First-principles data

| Compound | Space group | Functional | (1/ρ)(dρ/dT) at 300 K [% per K] | Volume resistivity at 77 K [μΩ cm] | 8 nm wire resistivity at 300 K along the best of three axes [μΩ cm] | Current-weighted electron mean free path at 300 K [nm] | Transport relaxation time τtr (Drude model, 300 K) [fs] | Electronic thermal conductivity LσT at 300 K (Wiedemann–Franz) [W m-1 K-1] |
|---|---|---|---|---|---|---|---|---|
| HfRh4Zn2Al | P4/mmm | PBEsol with spin–orbit coupling | 0.37 | 1.3 | 19 | 28 | 39 | 87 |
| BaPdSn3 | I4mm | PBEsol with spin–orbit coupling | 0.35 | 4.1 | 39 | 11 | 13 | 37 |